Within r²SCAN+rVV10, a freestanding HfO₂ membrane with (112) faces and 8 cation layers, derived from the tetragonal P42/nmc polymorph (Miller indices referred to a 3.6 × 3.6 × 5.2 Å cell, NH substituted for O, 3 per 36 Å² surface cell on each side) (remark: not checked against measurements) is found to have a cation interlayer relaxation Δd_1,2 vs. bulk (counted from the surface inward, top and bottom averaged) of -14.4 %, a cation interlayer relaxation Δd_2,3 vs. bulk (counted from the surface inward, top and bottom averaged) of 5.0 %, a cation interlayer relaxation Δd_3,4 vs. bulk (counted from the surface inward, top and bottom averaged) of 1.3 % and a cation interlayer relaxation Δd_4,5 vs. bulk (counted from the surface inward, top and bottom averaged) of -1.3 %.

a free-standing (100) film of 7 cation layers cut from polar orthorhombic (Pca21) Hf0.5Zr0.5O2 (polar axis c, Hf and Zr in alternate planes, bare) was studied in r²SCAN+rVV10 (remark: this method missed its lab check), where its Δd_1,2/d_bulk (cation layers counted from the positive-polarization face) equals 1.1 %, its Δd_2,3/d_bulk (cation layers counted from the positive-polarization face) equals 0.8 %, its Δd_3,4/d_bulk (cation layers counted from the positive-polarization face) equals 0.5 %, its Δd_4,5/d_bulk (cation layers counted from the positive-polarization face) equals 0.5 %, its Δd_5,6/d_bulk (cation layers counted from the positive-polarization face) equals 0.9 % and its Δd_6,7/d_bulk (cation layers counted from the positive-polarization face) equals 1.6 %.

a free-standing (011) film of 8 cation layers cut from polar orthorhombic (Pca21) ZrO2 (polar axis c, with 1 H2O taken up on each face and 1 × (H⁺ taken off on the positive face and H⁺ added on the negative face) per 38 Å² cell) was studied in r²SCAN+rVV10 (remark: not checked against measurements), where its Δd_1,2/d_bulk (cation layers counted from the positive-polarization face) equals -22.5 %, its Δd_2,3/d_bulk (cation layers counted from the positive-polarization face) equals 11.0 %, its Δd_3,4/d_bulk (cation layers counted from the positive-polarization face) equals -3.3 %, its Δd_4,5/d_bulk (cation layers counted from the positive-polarization face) equals 2.4 %, its Δd_5,6/d_bulk (cation layers counted from the positive-polarization face) equals -2.0 % and its Δd_6,7/d_bulk (cation layers counted from the positive-polarization face) equals 3.7 %.